We ran DFT-r2SCAN on MoFe<sub>4</sub>Pt<sub>5</sub> (P4/mmm, tetragonal) and found that its total magnetic moment per atom is 0.00 μ_B/atom. We ran DFT-r2SCAN on Sr2Zn2In3 (Cmcm) and found that its unscreened Drude plasma energy is 3.28 eV, its unscreened plasma energy (minimum over polarisation directions) is 2.70 eV, its ħω of the lowest plasmon is 10.81 eV, its −ε<sub>1</sub>/ε<sub>2</sub> at 633 nm is 0.11, its solar-weighted absorptance of an optically thick sample is 40 % and its luminous transmittance of a 10 nm thick film is 20 %. When Ba<sub>5</sub>B<sub>4</sub>O<sub>10</sub>F<sub>2</sub> (C2/c, monoclinic) is calculated with DFT-r2SCAN, the Ba 5p orbital occupancy per atom is 5.9, the barium 5p band centre (filled states only, valence band top at zero) is -10.55 eV, the B 2p orbital occupancy per atom is 1.1, the boron 2p band centre (filled states only, valence band top at zero) is -4.23 eV, the O 2p orbital occupancy per atom is 5.1 and the oxygen 2p band centre (filled states only, valence band top at zero) is -2.40 eV. We ran DFT-r2SCAN on Y<sub>2</sub>Ta<sub>3</sub>Si<sub>4</sub> (P2<sub>1</sub>/c, monoclinic) and found that its lightness in the CIE L*a*b* color space is 74, its CIELAB a* is 2, its b* value is 2 and its chroma C* is 2. We ran DFT-r2SCAN on Ca<sub>2</sub>Au<sub>7</sub> (Cmcm, orthorhombic) and found that its Fermi-level density of states g(E<sub>F</sub>) in the presence of SOC is 0.31 per eV per atom. When SrRhGa2 (Cmcm) is calculated with DFT-r2SCAN, the ε<sub>2</sub> at 0.5 eV excluding the intraband (Drude) term is 57, the ε<sub>2</sub> at 0.75 eV excluding the intraband (Drude) term is 34, the ε<sub>2</sub> at 1 eV excluding the intraband (Drude) term is 29, the ε<sub>2</sub> at 1.25 eV excluding the intraband (Drude) term is 25, the ε<sub>2</sub> at 1.5 eV excluding the intraband (Drude) term is 22 and the ε<sub>2</sub> at 2 eV excluding the intraband (Drude) term is 8.9. We ran DFT-r2SCAN on Sc3PdIn3Ge2 (P-62m) and found that its Sc 3d orbital occupancy per atom is 1.9, its centroid of the occupied Sc 3d PDOS (E<sub>F</sub> = 0) is -2.07 eV, its Pd 4d orbital occupancy per atom is 9.3, its centroid of the occupied Pd 4d PDOS (E<sub>F</sub> = 0) is -4.07 eV, its In 5s orbital occupancy per atom is 1.0 and its centroid of the occupied In 5s PDOS (E<sub>F</sub> = 0) is -6.81 eV. When Co<sub>5</sub>Ru (Amm2, orthorhombic) is calculated with DFT-r2SCAN, the Co 3d orbital occupancy per atom is 7.7, the centroid of the occupied Co 3d PDOS (E<sub>F</sub> = 0) is -2.65 eV, the Ru 4d orbital occupancy per atom is 7.4 and the centroid of the occupied Ru 4d PDOS (E<sub>F</sub> = 0) is -3.16 eV.